Computed values

1. La3O4 in R-3m: r2SCAN meta-GGA ΔHf -3.49 eV/atom
2. Dy3SbO3 in C2/m: r2SCANh (remark: 4f levels left out) calculated smallest direct gap 1.62 eV
3. β-Ag3VO4, (110)-oriented surface: r2SCAN meta-GGA surface energy γ 0.46 J m⁻²
4. CoSbF6 in P4/mmm: r2SCAN+U+rVV10 volume per atom 17.1 Å3/atom
5. LaCu3AlTc3O12 in P2/c: r2SCAN+U bulk elastic modulus 226 GPa
6. Cs15Au16 in Pmm2: r2SCAN meta-GGA centroid of the occupied gold d states -3.20 eV
7. SrLaFeReO6 in P4/mmm: r2SCAN+U calculated VBM–CBM gap 0.85 eV
8. Sr2ZrSe4 in P2/c: r2SCAN meta-GGA density 4.81 g/cm³, ΔE vs. competing phases 35 meV per atom, cohesive energy (E_coh) 4.77 eV/atom
9. NaCoTaO4 in P1: r2SCAN+U ΔHf -2.44 eV/atom
10. TcTe2O6 in Pmmn: r2SCAN meta-GGA ΔHf -1.19 eV/atom
11. Sr7Ga4HfTa4O24 in R3: r2SCAN meta-GGA density 7.22 g/cm³, ΔE vs. competing phases 46 meV per atom, cohesive energy (E_coh) 6.26 eV/atom
12. Ba3Nb2Re2O12 in Pn-3m: HSE06 hybrid DFT (remark: the magnetic order is undecided) max. atomic moment 1.34 μ_B, μ0M 0.00 T, energy advantage of parallel spin alignment over the best alternative arrangement -158 meV per magnetic atom
13. FeSi-type MnSi: r2SCAN meta-GGA ΔHf -0.33 eV/atom; vs expt.: formation enthalpy = -60 kJ/mol
14. Ti2SnO5 in C2/c: r2SCAN+rVV10 net magnetic moment μ 0.00 μB/atom
15. La2TbTiO6 in Pmn2_1: r2SCAN+U volume per atom 14.0 Å3/atom
16. Cs2NiFeO4 in P-1: r2SCAN+U density 5.08 g/cm³, ΔE vs. competing phases 38 meV per atom
17. Hf2TiO5 in P-1: r2SCAN+U density 8.41 g/cm³, ΔE vs. competing phases 113 meV per atom
18. AuScHfO5 in P1: r2SCAN meta-GGA volume per atom 13.2 Å3/atom
19. PrTb2ScFe8Si4C4 in C2/c: r2SCAN meta-GGA volume per atom 13.7 Å3/atom
20. Ba2NiPdNH in Pmmm: r2SCAN meta-GGA shear modulus 29 GPa, Young's modulus 76 GPa
21. CaTi5Ag in R3m: r2SCAN meta-GGA density 4.68 g/cm³, ΔE vs. competing phases 280 meV per atom, cohesive energy (E_coh) 3.86 eV/atom, D(EF) 0.65 per eV per atom
22. Hf2Ag3B3 in P-3m1: r2SCAN meta-GGA density 10.74 g/cm³, ΔE vs. competing phases 49 meV per atom, cohesive energy (E_coh) 5.56 eV/atom, D(EF) 0.23 per eV per atom
23. MoNi3As3 in Pmm2: r2SCAN+rVV10 ΔHf -0.28 eV/atom
24. Ni2Pd6Te in Cmmm: r2SCAN meta-GGA (remark: the magnetic order is undecided) max. atomic moment 1.12 μ_B, μ0M 0.22 T, magnitude of the spin polarization at the Fermi level 35 %